{"formula": "monoclinic HfO2", "sg": "P21/c", "case": "C on Hf's site, neutral, C relaxed off the site, like an interstitial beside a vacancy, 1e20 defects/cm³, axes a < b < c", "xc": "PBEsol (partly with r2SCAN force constants) + T-matrix and Boltzmann transport", "remark": "the same calculation in r2SCAN missed its lab check; the host's anharmonic force constants fit less well than usual", "lattice thermal conductivity along the a axis at 300 K [W/(m K)]": 9.46, "κL along b at 300 K [W/(m K)]": 10.5, "lattice thermal conductivity perpendicular to the ab plane at 300 K [W/(m K)]": 8.33}
{"formula": "3C-SiC", "sg": "F-43m", "case": "interstitial F (F(i)), [defect] = 1×10²⁰ cm⁻³, q = -1, ignoring scattering from mobile carriers", "xc": "PBEsol (partly with r2SCAN force constants) + T-matrix and Boltzmann transport", "remark": "the same calculation in r2SCAN missed its lab check on dopants that give free carriers; the defect's scattering is probably a little low; may not be converged in the phonon mesh", "LTC at 300 K with the defect modelled as massless and altering only the interatomic force constants [W/(m K)]": 343}